Simulation summary

When the point defect I_Te (site 1 of 2) in monoclinic Cd7S2Se3Te2 [No. 8] (on 1 of 6 sublattice sites) is calculated with PBEsol, the theoretical E_gap (HOMO-LUMO) is 0.000 eV.
We ran PET-MAD-S 1.6 (machine-learned potential) on the point defect Zr_Hf (site 3 of 4) in monoclinic Hf4TaNb3N8 [No. 6] (on 1 of 8 sublattice sites) and found that its energy of substitution is -0.10 eV.
When the orthorhombic TaV4Ga3 (1 0 0) surface [No. 71] (8.5 Å thick layer) is calculated with r²SCAN, the work function is 4.02 eV.
We ran PBEsol on the point defect V_P^0 (next to 4 Al) in orthorhombic ordered Ga0.25Al0.75P [No. 38] (cell size N_atoms = 32) (remark: doubtful: the moment doesn't fit the electron count, so bands are partly filled on this k-mesh) and found that its theoretical maximum gap around the Fermi energy is 0.853 eV and its theoretical E_gap (HOMO-LUMO) is 0.000 eV.
When the point defect V_Co^0 in cubic TaCo4Cu [No. 216] (supercell size: 24 atoms, reference: pure elements) is calculated with PBEsol, the ΔE_f is 1.44 eV.
When the tetragonal Cd2Hg2ZnTe5 (1 0 0) surface [No. 119] (6.8 Å thick layer) is calculated with HSE06, the average nearest-neighbor distance is 2.746 angstrom, the slab thickness between the outermost nuclei is 5.026 angstrom and the minimum distance between any two atoms is 2.622 angstrom.
We ran vdW-DF-cx on the tetragonal Ir4Cu (1 0 1) surface [No. 87] (12.8 Å thick layer) and found that its work function is 4.51 eV.
When the cubic FeRh2In (1 1 0) surface [No. 225] (4.4 Å thick layer) is calculated with HSE12s, the electronic DOS in a window of about ±0.2 eV centered on the Fermi energy is 0.314 states/eV per atom, the spin polarisation near the Fermi level is -18.30 % and the largest on-site spin moment is 3.854 μ_B.